Calculations on Mg3CdSTe3 [R3m] with B3LYP yield a C33 of 64.81 GPa, a C44 of 14.22 GPa, a Poisson's ratio (Hill) of 0.312, a longitudinal acoustic velocity (polycrystalline average) of 3.940 km/s, a speed of sound (shear waves, polycrystal) of 2.060 km/s and a Debye temperature Θ_D from the average sound velocity of 215.8 K.